Mg2Hg2Se3S in Pm / hybrid DFT (HSE06) (remark: doubtful: it includes the strain energy of another functional's geometry) / mixing enthalpy with respect to Pmn21 MgHgSe₂ and Pmn21 MgHgS₂: 14.35 meV per atom